{"formula": "gas-phase reaction BF3 + H2O → BF2(OH) + HF", "xc": "CCSD(T)//PBE0-D3(BJ)", "remark": "not checked against measurements; the barrier from the reactants' complex may be much higher", "one-step activation enthalpy at 298 K relative to the separated reactants [kJ/mol]": 71.0}
{"formula": "Al₄Ca", "sg": "I4/mmm", "case": "V(Al), Al 4d site", "xc": "r2SCAN + dilute-defect thermodynamics", "remark": "not checked against measurements; a host atom left its site as it relaxed", "E_f,eff (low T, stoichiometric composition) [eV]": 0.71}
{"formula": "the reaction Co(CH2CHCH2)(CO)3(g) → Co(s) + 1/2 C2H4(g) + C2H2(g) + 3 CO(g) + 1/2 H2(g)", "xc": "optB88-vdW//rev-vdW-DF2", "remark": "this method missed its lab check, putting depositions too far uphill", "reaction energy (electronic) [eV]": 4.75, "Δ_rG at 200 °C, p_i = 1 bar for every gas [eV]": 1.62, "Δ_rG at 300 °C, p_i = 1 bar for every gas [eV]": 1.05, "Δ_rG at 400 °C, p_i = 1 bar for every gas [eV]": 0.48}
{"formula": "gaseous Hf(OSi(OSiH3)2(cyclo[CHCHCHCHCH]))CpCl2", "xc": "ωB97X-D3(BJ)", "net dipole moment [D]": 3.45}
{"formula": "fluorinated rutile SnO2(110), with 9.3 F per nm²", "case": "top Sn atom (originally bonded to 5 O and 1 F), 1.29 nm² cell", "xc": "r2SCAN+rVV10", "remark": "sensitive to the slab's thickness", "Bader charge on Sn [e]": 2.65, "shortest tin–surface bond length [angstrom]": 2.09}
{"formula": "Σ17 (530)[001] symmetric tilt grain boundary in C11b MoSi2", "xc": "LAK + Landauer transport", "remark": "the same calculation in r2SCAN missed its lab check on pure metals' clean boundaries; sensitive to the cell, as the crystal has few channels", "resistance–area product (RA) [fΩ m²]": 12.4, "mean reflection coefficient for electrons [%]": 56.2, "Landauer conductance per unit cross-sectional area [×10¹⁵ S/m²]": 0.04535}
{"formula": "gas-phase ion-pair production with cation rearrangement (e⁻ + TiH₂Cl → TiH₂⁺ + Cl⁻ + e⁻)", "xc": "B2GP-PLYP-D3(BJ)//ωB97X-D3(BJ)", "remark": "not checked against measurements", "thermodynamic threshold energy at 0 K [eV]": 8.02}
{"formula": "zero-bias MIM junction of FE Hf₀.₅Zr₀.₅O₂(001) (Pca2_1) with Mo(110) on both sides", "case": "8 cation planes thick, ordered alloy, bcc Mo strained to fit the film, abrupt single-domain model, polarization counted from cubic fluorite, with 1/2 O removed and 1/2 F added for each outermost cation at its top interface, polarized toward the top interface", "xc": "RPBE on r2SCAN+rVV10 geometries", "remark": "not checked against measurements", "out-of-plane electric field E_z inside the film (negative if antiparallel to P) [MV/cm]": -0.8}
{"formula": "Ir(111)-(2×2) with 0.25 ML of O in fcc sites", "case": "C atom (bonded to 3 H and Si; one of 3 alike) of intact adsorbed SiMe3Cl, adsorbed at an areal density of 0.98/nm²", "xc": "r2SCAN ΔSCF on r2SCAN+rVV10 geometries", "remark": "its lab check passed, but had no case like this; at best metastable, as a reacted form is lower; the hole is probably overscreened in this small cell", "E_B(C 1s) (E_F = 0, calibrated to one experimental line) [eV]": 284.07}
{"formula": "Au", "sg": "Fm-3m", "case": "free-standing 1.04 nm diameter [110] nanowire, 14 atoms in one repeat length", "xc": "r²SCAN", "average change in bond distances from the unrelaxed bulk cut to the optimized geometry [%]": -0.9, "maximum wire width measured from nucleus to nucleus [angstrom]": 8.4}
{"formula": "excess hydrogen atom in a-Ru₅₀Ta₅₀", "case": "without zero-point correction, top of the lowest-barrier long-range migration path in one cell, tantalum neighbors at 1.83, 1.85 and 1.88 Å", "xc": "RPBE on rescaled r2SCAN geometries", "remark": "the same calculation in r2SCAN missed its lab check on diffusion barriers; for H in metallic glasses such barriers are mostly above the measured ones; a learned potential made the glass", "permeation activation energy E_P per atom with respect to H₂ gas [eV]": 0.43, "E_a for diffusion [eV]": 0.57}
{"formula": "monoclinic HfO₂", "sg": "P2₁/c", "case": "C(O), on O bonded to 4 Hf at 2.20 Å on average, magnetization 0 μB per cell at charge 0 and 1 μB per cell at charge -1", "xc": "DD-r2SCAN", "remark": "one charge is never the lowest (negative U); a lower electronic state was found; such values missed their lab check", "vertical photoionisation energy for electron release from charge state -1 [eV]": 5.45}